Compound & Space group & Theory & Remark & Mixing energy relative to Sr$_{2}$CrTaO$_{6}$ and Ba$_{2}$CrTaO$_{6}$ in the I4/m structure [meV/atom] \\
\hline
BaSrCrTaO$_{6}$ & F$\bar{4}$3m & PBEsol+SOC & not the ground state; doubtful: it includes the strain energy of another functional's geometry & 6.381 \\